Calculated properties

- TiIrO4 (Cmmm, No. 65), neutral Ir vacancy defect, 24-atom simulation cell, with respect to the elemental phases: PBE (remark: doubtful: it includes the strain energy of another functional's geometry) formation energy 2.9 eV
- cubic perovskite CsCaF3 (Pm-3m, No. 221), neutral antisite Ca on the Cs sublattice, 35-atom simulation cell, with respect to the elemental phases: MACE-MPA-0 (machine-learned potential) formation energy -0.8 eV